Calculated properties

1. cubic BN, substitutional Be on the B site complexed with substitutional Be on the B site, charge -1, spin 1/2, about C2v symmetry, nucleus: N with 3 B at 1.53 to 1.55 Å and 1 Be at 1.68 Å, 2.6 Å from the atom with the most spin, mean of 2 alike: r2SCAN on HSE06 geometries (remark: in a test radical the isotropic part was over 25% off the all-electron value) ¹⁴N isotropic hyperfine coupling constant 10.1 MHz, ¹⁴N dipolar HFCC A_dip (A∥ = A_iso + 2A_dip) 6.18 MHz
2. GaN, substitutional Sr on the Ga site, charge 0, spin 1/2, about Cs symmetry, nucleus: N with 4 Ga at 1.92 to 1.96 Å, 2.82 Å from the atom with the most spin, mean of 2 alike: DD-PBE0 on HSE06 geometries ¹⁴N isotropic hyperfine coupling constant 3.57 MHz, ¹⁴N dipolar HFCC A_dip (A∥ = A_iso + 2A_dip) 3.10 MHz, ¹⁴N NQCC 0.20 MHz, spin-up minus spin-down electron count in the atom's Voronoi cell 0.054 electrons
3. AlN, substitutional Ca on the Al site complexed with substitutional Ga on the Al site, charge 0, spin 1/2, about C1 symmetry, nucleus: N with 4 Al at 1.86 to 1.91 Å, 2.79 Å from the atom with the most spin: DD-PBE0 on HSE06 geometries ¹⁴N isotropic hyperfine coupling constant 3.64 MHz, ¹⁴N dipolar HFCC A_dip (A∥ = A_iso + 2A_dip) 3.14 MHz, ¹⁴N NQCC 0.10 MHz, spin-up minus spin-down electron count in the atom's Voronoi cell 0.054 electrons
4. β-Si3N4 (P63/m), Pb on Si's site, charge -1, spin 1/2, about Cs symmetry, nucleus: N with 2 Si at 1.66 Å and 1 Pb at 2.13 Å, 2.13 Å from the atom with the most spin: DD-PBE0 on HSE06 geometries (remark: this charge is never the stable one) ¹⁴N isotropic hyperfine coupling constant 36.5 MHz, ¹⁴N dipolar HFCC A_dip (A∥ = A_iso + 2A_dip) 5.11 MHz, ¹⁴N NQCC -2.08 MHz, spin-up minus spin-down electron count in the atom's Voronoi cell 0.096 electrons